Computed values

Formula  Case  Functional  Remark  Spin-only total magnetic moment of the supercell, charge state -1 [μ_B]  Hirshfeld spin population of the most spin-polarized atom, La, charge state -1 [μ_B]
O vacancy with 2 La in place of 2 Hf beside it near the interface of orthorhombic HfO2(100) on amorphous SiO2  orthorhombic HfO2 side, distance to interface 1 = 0.7 Å  HSE06  one site in one model  1  0.25